Q: What does DFT-r2SCAN give for a regular Ge-Ge bond with added 2 F near the interface of nitrided GeO<sub>2</sub> on Ge(001) (1.1 Å from interface 2 on the Ge side) (remark: one site in one model; not checked against measurements)?
A: The passivation energy gain relative to 2 free F atoms (positive = bound), for charge 0 both with and without the added atoms is 7.44 eV, the energy to remove 2 F atoms to the free-atom limit, Fermi level at the top of the Ge valence band is 7.44 eV, the E<sub>bind</sub> (positive = bound) referenced to 2 F atoms in vacuum, E<sub>F</sub> = (E<sub>VBM</sub> + E<sub>CBM</sub>)/2 of Ge is 7.44 eV and the binding energy of 2 F atoms with respect to free atoms, positive for bound, Fermi level at the Ge conduction-band edge is 7.44 eV.